crystal  symmetry  case  functional  remark  isotropic part of the ⁷⁵As hyperfine interaction [MHz]  ⁷⁵As dipolar hyperfine coupling A_dip (A∥ = A_iso + 2A_dip) [MHz]
zinc-blende GaAs  F-43m  interstitial Ir, charge +2, spin 1/2, about Cs symmetry, nucleus: As with 1 Ir at 2.42 Å and 3 Ga at 2.47 to 2.51 Å, 2.42 Å from the atom with the most spin, mean of 2 alike  PBEsol on HSE06 geometries  rough, as it's sensitive to the k-mesh; the isotropic part lacks core polarization; in a test radical the isotropic part was over 25% off the all-electron value  7.71  13.4